{"formula": "SmPdGe", "sg": "Pnma", "xc": "linear response in r2SCAN", "electron-phonon coupling constant": 0.689}
{"formula": "ZrTi3N4", "sg": "Cmmm", "xc": "linear response in r2SCAN", "electron-phonon coupling constant": 0.84}
{"formula": "ZrNbSi", "sg": "I4/mmm", "case": "spin-orbit: if heavy", "xc": "linear response in r2SCAN", "electron-phonon coupling constant": 0.34}
{"formula": "HfTi5C5", "sg": "C2/m", "xc": "linear response in r2SCAN", "electron-phonon coupling constant": 0.30}
{"formula": "LaScSi3", "sg": "Cmcm", "xc": "linear response in r2SCAN", "electron-phonon coupling constant": 0.36}
{"formula": "V6C2N", "sg": "P-31m", "xc": "linear response in r2SCAN", "electron-phonon coupling constant": 0.38}
{"formula": "TiNb5C4", "sg": "C2/m", "xc": "linear response in r2SCAN", "electron-phonon coupling constant": 0.35}
{"formula": "La2Ni5B4", "sg": "C2/m", "xc": "linear response in r2SCAN", "electron-phonon coupling constant": 0.38}
{"formula": "BaPd3Ge", "sg": "Imma", "xc": "linear response in r2SCAN", "electron-phonon coupling constant": 0.43}
{"formula": "La3Ni2B2N3", "sg": "I4/mmm", "xc": "linear response in r2SCAN", "electron-phonon coupling constant": 0.47}
{"formula": "C14 Laves phase TmRu2", "xc": "linear response in PBEsol", "electron-phonon coupling constant": 0.81}
{"formula": "Zr3InC4", "sg": "Pm-3m", "xc": "linear response in r2SCAN", "electron-phonon coupling constant": 0.26}